r2SCAN+rVV10 shifted to the HSE06 gap predicts that RbHoSe₂ in #166 has a zero-frequency electronic refractive index of 2.26, an ε_inf of 5.10, a refractive index at 589 nm of 2.39, a Δn(λ → ∞) of 0.100, a Δn(589 nm) of 0.137 and an Abbe value of 12.
r2SCAN+rVV10 shifted to the HSE06 gap predicts that PdS₆I₂ in #2 has a zero-frequency electronic refractive index of 2.71, an ε_inf of 7.32, a refractive index at 589 nm of 3.13, a Δn(λ → ∞) of 0.461, a Δn(589 nm) of 0.724 and an energy at which direct absorption first reaches 1 per micrometre of 1.89 eV.
r2SCAN+rVV10 shifted to the HSE06 gap predicts that CsPaSe₃ in #221 has a zero-frequency electronic refractive index of 2.86, an ε_inf of 8.20, a refractive index at 589 nm of 2.66, an energy at which direct absorption first reaches 1 per micrometre of 1.58 eV, a calculated absorption onset relative to the band gap of 0.00 eV and an energy at which direct absorption first reaches 10 per micrometre of 1.63 eV.
r2SCAN shifted to the HSE06 gap + spin-orbit coupling predicts that CeNI in #129 has a zero-frequency electronic refractive index of 2.74, an ε_inf of 7.51, a refractive index at 589 nm of 3.41, a Δn(λ → ∞) of 0.233, a Δn(589 nm) of 0.452 and an energy at which direct absorption first reaches 1 per micrometre of 1.96 eV.
r2SCAN shifted to the HSE06 gap predicts that Th(SeO₃)(SeO₄) in #14 has a zero-frequency electronic refractive index of 1.84, an ε_inf of 3.39, a refractive index at 589 nm of 1.87, a Δn(λ → ∞) of 0.038, a Δn(589 nm) of 0.041 and an Abbe value of 43.
r2SCAN shifted to the HSE06 gap + spin-orbit coupling predicts that Ra₂PoO in #129 has a zero-frequency electronic refractive index of 2.36, an ε_inf of 5.58, a refractive index at 589 nm of 2.71, a Δn(λ → ∞) of 0.090, a Δn(589 nm) of 0.216 and an energy at which direct absorption first reaches 1 per micrometre of 1.96 eV.
r2SCAN+rVV10 shifted to the HSE06 gap predicts that ZnInAlTeSe3 in P1 has a zero-frequency electronic refractive index of 2.61, an ε_inf of 6.84, a refractive index at 589 nm of 2.89, a Δn(λ → ∞) of 0.076, a Δn(589 nm) of 0.194 and an energy at which direct absorption first reaches 1 per micrometre of 2.29 eV.
r2SCAN+rVV10 shifted to the HSE06 gap gives K2HfSe3 in Cmcm a zero-frequency electronic refractive index of 2.21, an ε_inf of 4.88, a refractive index at 589 nm of 2.46, a Δn(λ → ∞) of 0.208, a Δn(589 nm) of 0.540 and an energy at which direct absorption first reaches 1 per micrometre of 2.25 eV.